DFT results

| formula | symmetry | case | theory | strain energy per atom [meV/atom] | average in-plane normal stress (+ tensile, − compressive) [GPa] |
|---|---|---|---|---|---|
| BaSrNiSbO6 | F-43m | biaxially strained by +1% in the (001) plane | PET-MAD-S 1.6 (machine-learned potential) | 1.764 | 2.265 |